DFT results

Q: What does HSE06 hybrid DFT give for CoGa5U (P4/mmm, no. 123)?
A: The maximum site-projected spin moment is 2.380 Bohr magnetons.